Computed values

Q: What does PET-OMat-S (machine-learned potential) give for the Al_B defect in rhombohedral MoB₃ (molybdenum triboride) in R-3m, #166 (1 in every 24 substituted)?
A: The energy of substitution is 3.21 eV.

Task: estimate the HSE result for the (100) surface of YPdAs in Pnma (13.9 Å film).
Answer: computed band gap E_g 0.00 eV

Q: What does GGA-PBEsol give for rhombohedral In₄PdPt₂ in R-3m, #166?
A: The cell volume per atom is 20.8 A^3/atom.

Q: What does LDA give for a neutral Ti-on-Ni antisite in TiNiAl2 in P4/mmm (32-atom cell, from the pure elements) (remark: doubtful: it includes the strain energy of another functional's geometry)?
A: The E_f is 1.85 eV.